Within HSE, a calcium divacancy ($\mathrm{V_{Ca}}$–$\mathrm{V_{Ca}}$) in cubic CaF$_2$ (remark: the host may rearrange around v_Ca–v_Ca(0); the host may rearrange around v_Ca–v_Ca(-1)) is found to have a transition level above valence band (0/-1) of 1.55 eV and a transition level below conduction band (0/-1) of 7.90 eV.
Within r2SCAN+U, the (1 1 $\bar{1}$) surface of BaNiS$_2$O$_8$ (C2/m, #12) (terminated by a half layer of BaO$_2$ over SO) is found to have an outer atoms move out from slab middle (Ba) of -0.36 Å.
Within r²SCAN, a pair of C_N and N_C antisite defects in Ti$_4$CN$_3$ (P2/c, #13) (charge: 0) is found to have an energy to exchange two nearby atoms of 0.04 eV.
The (100) surface of La4MgCo (F-43m) (ending in 2 Co over 2 La) was studied in r²SCAN, where its work function equals 2.97 eV.